ωB97M-V/SMD//B3LYP-D4 run on third intermediate in the aqueous cleavage of the Si-N bond of Si(NH2)(OH)2-N(SiH3)2 (a cluster model of silicon nitride) by two HF, 3 further explicit waters, etchant at 1 mol/L, its parts already together, associative path; at this point: adduct finished: Si-N Wiberg bond order (bond to the leaving group) = 0.61, intrinsic atomic orbital charge on the central Si = 1.85 e, intrinsic atomic orbital charge on the leaving N = -1.33 e
ωB97M-V/SMD//B3LYP-D4 run on the third transition state in the aqueous cleavage of the Si-N bond of SiF3-NHSi(NH2)3 (a cluster model of silicon nitride) by HF, 3 further explicit waters, etchant at 1 mol/L, associative path; at this point: 2 H transfers finished: Si-N Wiberg bond order (bond to the leaving group) = 0.51, intrinsic atomic orbital charge on the central Si = 1.96 e, intrinsic atomic orbital charge on the leaving N = -1.07 e
ωB97M-V/SMD//B3LYP-D4 run on the first transition state in the aqueous cleavage of the Si-N bond of SiF3-NHSiH3 (a cluster model of silicon nitride) by OH⁻, 2 further explicit waters, etchant at 1 mol/L, associative path; at this point: Si-O forms and H transfer finished: Si-N Wiberg bond order (bond to the leaving group) = 0.89, intrinsic atomic orbital charge on the central Si = 2.04 e, intrinsic atomic orbital charge on the leaving N = -1.24 e, Si-O Wiberg bond order (forming bond) = 0.07
ωB97M-V/SMD//B3LYP-D4 run on the first intermediate in the aqueous cleavage of the Si-N bond of SiF3-NHSiH3 (a cluster model of silicon nitride) by H3PO4, 6 further explicit waters, etchant at 1 mol/L, associative path; at this point: adduct finished: Si-N Wiberg bond order (bond to the leaving group) = 0.77, intrinsic atomic orbital charge on the central Si = 1.96 e, intrinsic atomic orbital charge on the leaving N = -1.18 e, Si-O Wiberg bond order (new bond) = 0.61
ωB97M-V/SMD//B3LYP-D4 run on second transition state in the aqueous cleavage of the Si-N bond of Si(OSi(OH)3)(OH)2-NHSiH3 (a cluster model of nitride with silica on it) by HF2⁻ with NH4⁺, 3 further explicit waters, etchant at 1 mol/L, its parts already together, associative path; at this point: Si-N breaks finished: Si-N Wiberg bond order (bond to the leaving group) = 0.20, intrinsic atomic orbital charge on the central Si = 1.94 e, intrinsic atomic orbital charge on the leaving N = -0.97 e
ωB97M-V/SMD//B3LYP-D4 run on intermediate in the aqueous cleavage of the Si-N bond of Si(OPO(OH)2)(OH)2-NHSiH3 (a cluster model of nitride in phosphoric acid) by OH⁻ with N(CH3)4⁺, 3 further explicit waters, etchant at 1 mol/L, its parts already together, associative path; at this point: adduct finished: Si-N Wiberg bond order (bond to the leaving group) = 0.39, intrinsic atomic orbital charge on the central Si = 1.83 e, intrinsic atomic orbital charge on the leaving N = -0.94 e
ωB97M-V/SMD//B3LYP-D4 run on fourth transition state in the aqueous cleavage of the Si-N bond of Si(NH2)2F-N(SiH3)2 (a cluster model of silicon nitride) by HO2⁻ (keeping its O-O bond), 3 further explicit waters, etchant at 1 mol/L, associative path; at this point: H transfer finished: Si-N Wiberg bond order (bond to the leaving group) = 0.59, intrinsic atomic orbital charge on the central Si = 1.76 e, intrinsic atomic orbital charge on the leaving N = -1.31 e
ωB97M-V/SMD//B3LYP-D4 run on third intermediate in the aqueous cleavage of the Si-N bond of Si(SiH3)2(NH2)-NHSiH3 (a cluster model of silicon-rich nitride) by OH⁻, 3 further explicit waters, etchant at 1 mol/L, associative path; at this point: adduct finished: Si-N Wiberg bond order (bond to the leaving group) = 0.56, intrinsic atomic orbital charge on the central Si = 1.20 e, intrinsic atomic orbital charge on the leaving N = -1.15 e
ωB97M-V/SMD//B3LYP-D4 run on fifth intermediate in the aqueous cleavage of the Si-N bond of Si(NH2)3-N(CH3)SiH3 (a cluster model of SiCN) by HF with H3O⁺, 3 further explicit waters, etchant at 1 mol/L, its parts already together, associative path; at this point: adduct finished: Si-N Wiberg bond order (bond to the leaving group) = 0.48
ωB97M-V/SMD//B3LYP-D4 run on the second intermediate in the aqueous cleavage of the Si-N bond of Si(OH)2F-NHSiH3 (a cluster model of silicon nitride) by HF2⁻ with NH4⁺, 3 further explicit waters, etchant at 1 mol/L, its parts already together, associative path; at this point: adduct finished: Si-N Wiberg bond order (bond to the leaving group) = 0.43, intrinsic atomic orbital charge on the central Si = 1.95 e, intrinsic atomic orbital charge on the leaving N = -0.96 e
ωB97M-V/SMD//B3LYP-D4 run on the first transition state in the aqueous cleavage of the Si-N bond of Si(OH)3-NHSi(OH)3 (a cluster model of silicon nitride) by HO2⁻ (keeping its O-O bond), 3 further explicit waters, etchant at 1 mol/L, associative path; at this point: Si-O forms finished: Si-N Wiberg bond order (bond to the leaving group) = 0.76, intrinsic atomic orbital charge on the central Si = 1.87 e, intrinsic atomic orbital charge on the leaving N = -1.22 e, Si-O Wiberg bond order (forming bond) = 0.13
ωB97M-V/SMD//B3LYP-D4 run on first intermediate in the aqueous cleavage of the Si-N bond of Si(NH2)(OH)2-NHSiH3 (a cluster model of silicon nitride) by OH⁻ with N(CH3)4⁺, 3 further explicit waters, etchant at 1 mol/L, its parts already together, associative path; at this point: adduct finished: Si-N Wiberg bond order (bond to the leaving group) = 0.71, intrinsic atomic orbital charge on the central Si = 1.77 e, intrinsic atomic orbital charge on the leaving N = -1.18 e
ωB97M-V/SMD//B3LYP-D4 run on second intermediate in the aqueous cleavage of the Si-N bond of Si(OSiH3)(NH2)2-NHSiH3 (a cluster model of silicon oxynitride) by F⁻ with NH4⁺, 3 further explicit waters, etchant at 1 mol/L, its parts already together, associative path; at this point: adduct finished: Si-N Wiberg bond order (bond to the leaving group) = 0.40, intrinsic atomic orbital charge on the central Si = 1.80 e, intrinsic atomic orbital charge on the leaving N = -0.95 e, Si-F Wiberg bond order (new bond) = 0.49
ωB97M-V/SMD//B3LYP-D4 run on SiF3-N(SiH3)2 cluster model of silicon nitride at the third transition state of Si–N cleavage by H3PO4(aq), no further explicit waters, etchant at 1 mol/L, associative path; at this point: Si-N breaks finished: Si-N Wiberg bond order (bond to the leaving group) = 0.17, intrinsic atomic orbital charge on the central Si = 2.10 e, intrinsic atomic orbital charge on the leaving N = -1.15 e